| Compound | Symmetry | Functional | Drude plasma energy ħΩ_p [eV] | rms Fermi velocity ⟨v_F²⟩^(1/2) [×10⁵ m/s] | Product of electrical resistivity ρ and carrier mean free path λ [×10⁻¹⁶ Ω m²] | Smallest intraband plasma frequency [eV] | Maximum Drude plasma frequency [eV] | ρ × λ (best axis) [×10⁻¹⁶ Ω m²] |
|---|---|---|---|---|---|---|---|---|
| Bi2 Ir1 Mg8 | C2/m | r²SCAN | 3.40 | 5.49 | 25.3 | 3.00 | 3.74 | 22.6 |
| Ce1 Na2 Se4 Sn1 | P2/m | r2SCAN+rVV10 | 1.87 | 1.73 | 39.8 | 1.13 | 2.41 | 26.9 |
| Hf1 Mo6 V5 | Immm | r²SCAN | 6.44 | 5.35 | 6.99 | 5.46 | 7.39 | 5.55 |
| Ge5 Ir2 La5 | C2/m | r²SCAN | 2.38 | 3.38 | 31.4 | 1.80 | 2.88 | 22.7 |
| Ga8 La1 Ni4 | I4/mmm | r²SCAN | 4.25 | 5.32 | 16.1 | 3.73 | 4.49 | 14.9 |
| ScRuRhSi2 | I-4m2 | r²SCAN | 4.99 | 6.72 | 13.4 | 4.41 | 5.99 | 9.54 |
| SrPd2In | Pmma | r²SCAN | 4.50 | 6.70 | 17.2 | 4.11 | 4.71 | 15.7 |
| In1 Rh2 Y1 | P4/mmm | r²SCAN | 3.54 | 4.01 | 17.6 | 2.63 | 3.92 | 14.4 |
| MgWB4 | Immm | r²SCAN | 4.42 | 6.00 | 16.6 | 3.13 | 4.98 | 13.3 |
| Fe2 Ni1 Pt6 | Fmmm | r²SCAN | 6.17 | 7.01 | 10.5 | 5.58 | 6.51 | 9.18 |
| Co2 Ge1 Sc2 | Immm | r²SCAN | 3.27 | 4.29 | 22.4 | 1.82 | 4.92 | 10.9 |
| Cu1 In1 Ti3 | C2/m | r²SCAN | 1.49 | 1.79 | 43.1 | 1.37 | 1.68 | 35.7 |
| C1 La6 S5 | C2/m | r²SCAN | 3.86 | 5.80 | 20.2 | 3.70 | 3.94 | 19.2 |
| Rh1 Si2 Sr1 | P2_1/m | r²SCAN | 3.14 | 4.58 | 25.5 | 1.93 | 3.96 | 16.9 |
| Ba3 Ca1 Ga3 | P6_3/mmc | r²SCAN | 1.82 | 2.68 | 42.1 | 1.66 | 1.89 | 38.4 |
| TiTaNiAu | P4mm | r²SCAN | 4.30 | 4.80 | 13.0 | 3.23 | 4.75 | 10.7 |